r2SCAN meta-GGA gives the Si self-interstitial in 4H-SiC in P6₃mc (4H polytype, charge -2, on the Si site with 4 C at 1.88 to 1.89 Å) (remark: such values missed their lab check) an initial-state C 1s core-level binding energy shift relative to the pristine crystal for an atom 2.1 Å from the defect center of -1.22 eV, an initial-state C 1s core-level binding energy shift relative to the pristine crystal for an atom 2.2 Å from the defect center of -1.19 eV, an initial-state contribution to the C 1s XPS binding-energy shift from the pristine crystal, averaged over 2 atoms 2.3 Å from the defect centre of -0.96 eV, an initial-state C 1s core-level binding energy shift relative to the pristine crystal for an atom 3.6 Å from the defect center of -0.48 eV, an initial-state C 1s core-level binding energy shift relative to the pristine crystal for an atom 3.7 Å from the defect center of -0.54 eV and an initial-state C 1s core-level binding energy shift relative to the pristine crystal for an atom 4.7 Å from the defect center of -0.87 eV.
r2SCAN meta-GGA predicts that O on C's site next to Sn on C's site in C in Fd-3m (charge -2) (remark: such values missed their lab check) has an initial-state C 1s core-level binding energy shift relative to the pristine crystal for an atom 2.6 Å from the defect center of -1.73 eV, an initial-state C 1s core-level binding energy shift relative to pristine bulk for an atom 2.7 Å from the defect center (3rd highest value among 3 inequivalent site types at that distance) of -3.14 eV, a C 1s BE shift vs. defect-free bulk in the initial-state approximation (single atom 2.7 Å from the defect centre, 2nd highest in value of 3 environments at this distance) of -1.70 eV, an initial-state C 1s core-level binding-energy shift relative to the perfect crystal (single atom 2.7 Å from the defect center, highest value among 3 inequivalent sites at that distance) of -1.64 eV, an initial-state C 1s core-level binding energy shift relative to pristine bulk for an atom 2.8 Å from the defect center (3rd highest value among 3 inequivalent site types at that distance) of -1.85 eV and a C 1s BE shift vs. defect-free bulk in the initial-state approximation (single atom 2.8 Å from the defect centre, 2nd highest in value of 3 environments at this distance) of -1.79 eV.